Computed values

## Cs2KMoBrF5 [I4mm, no. 107]
HSEsol results
effective mass of electrons: 0.47 m_e